Simulation summary

crystal	system	theory	remark	¹⁷O quadrupole coupling C_Q (eQV_zz/h) [MHz]
melt-quenched amorphous InGaZnO4 (quench rate 3 K/ps)	O atom (bonded to 2 In and 1 Ga; 2.66 Å from the defect) at an O vacancy holding one H (charge -1; as H on metal; the missing O was bonded to 1 In and 2 Ga; nearest metals Ga at 1.6 Å, In at 1.6 Å, Ga at 2.2 Å, In at 3.1 Å and Ga at 3.6 Å)	LAK on r2SCAN geometries	such values missed their lab check; a learned potential made the glass; metals trap two of the electrons, and in HSE06 such forms are almost never as stable as charge +1	3.58